Sr₃Ni [P6₃22]; DFT (r2SCAN) (remark: doubtful: the average over energy may be far from the value at the Fermi level itself, and can even change the other way); density of states within about 0.2 eV of the Fermi level: 0.554 states/eV per atom
2H-copper aluminum oxide [P6₃/mmc]; DFT (r2SCAN); mean electron mass: 0.72 electron masses
NaNi₂In₂ [C2/m]; DFT (r2SCAN); energy of formation: 0.0 eV per atom
trichromium silicide [Fm3̄m]; LDA (VWN); net moment: 0.2 μB per atom
lithium tetrachlorogallate [I4̄]; DD-RSH-CAM; calculated band gap: 9.0 eV
Co₄ZnAl₃ [P4/mmm], lattice parameters set to Co₄ZnGa₃ values; PET-OMat-S (machine-learned potential); elastic constant C44: 125.1 GPa; Poisson's ratio (Hill average): 0.240; longitudinal speed of sound in a polycrystal: 6.507 km/s; transverse speed of sound in a polycrystal: 3.805 km/s; elastic Debye temperature: 549.7 K
Pd2SbTe3 [P-3m1]; DFT (r2SCAN); energy of formation: -0.3 eV per atom
SrReF₆ [R3̄m], lattice parameters set to BaReF₆ values; TM; net moment: 0.4 μB per atom